DFT results

| formula | symmetry | theory | result |
|---|---|---|---|
| orthorhombic Ga9Ni2Sc3 | Immm | r²SCAN | ⟨ε2^inter⟩ (800–2500 nm) 31 |
| monoclinic magnesium metavanadate | C2/c | r²SCAN | V 3d orbital occupancy per atom 2.9; occupied V 3d band centre relative to the VBM -3.14 eV; O 2p orbital occupancy per atom 4.8; occupied O 2p band centre relative to the VBM -2.08 eV |